DFT results

Within harmonic transition-state theory on r²SCAN+rVV10//rev-vdW-DF2, CH2CHCHCH2* → CH2CHCHCH* + H* on Ru(10-11) (remark: the same calculation in rev-vdW-DF2 missed its lab check on barriers) is found to have a log10(k_f/s⁻¹) at 200 °C of 10.9, a log10(k_f/s⁻¹) at 300 °C of 11.3, a log10(k_f/s⁻¹) at 400 °C of 11.6, a log10 of the backward rate constant in site⁻¹ s⁻¹ at 300 °C and unit coverages of 6.9 and a log10 of the reactive sticking probability at 300 °C of 0.0. breakdown of CCCO already adsorbed on rhodium (211) into C2* and CO* was studied in harmonic transition-state theory on optB88-vdW//rev-vdW-DF2 (remark: the same calculation in rev-vdW-DF2 missed its lab check on barriers), where its log10(k_f/s⁻¹) at 200 °C equals 8.2, its log10(k_f/s⁻¹) at 300 °C equals 9.1, its log10(k_f/s⁻¹) at 400 °C equals 9.8 and its log10 of the backward rate constant in site⁻¹ s⁻¹ at 300 °C and unit coverages equals 1.7. the surface step Mo(CH3)Br3* + H* → MoBr3* + CH4* on the (110) face of molybdenum was studied in harmonic transition-state theory on r²SCAN+rVV10//rev-vdW-DF2 (remark: the same calculation in rev-vdW-DF2 missed its lab check on barriers; the path may rise further; only an estimate, as no saddle converged; a reactant or product has no intact minimum), where its log10 of the forward rate constant in site⁻¹ s⁻¹ at 200 °C and unit coverages equals 1.5, its log10 of the forward rate constant in site⁻¹ s⁻¹ at 300 °C and unit coverages equals 3.7 and its log10 of the forward rate constant in site⁻¹ s⁻¹ at 400 °C and unit coverages equals 5.2. Within harmonic transition-state theory on optB88-vdW//rev-vdW-DF2, breakdown of Zn(C2H5)2 already adsorbed on iridium (111) into Zn(C2H5)* and C2H5* (remark: the same calculation in rev-vdW-DF2 missed its lab check on barriers; it probably has a faster way to split; further bonds break past the saddle) is found to have a log10(k_f/s⁻¹) at 200 °C of 12.4, a log10(k_f/s⁻¹) at 300 °C of 12.4, a log10(k_f/s⁻¹) at 400 °C of 12.4, a log10 of the backward rate constant in site⁻¹ s⁻¹ at 300 °C and unit coverages of 3.5 and a log10 of the reactive sticking probability at 300 °C of 0.0.